First-principles data

Y3VO6 (11-20) surface [R-3], O termination above 2 Y, from the bulk band edges by r²SCAN+U => ionization potential 4.25 eV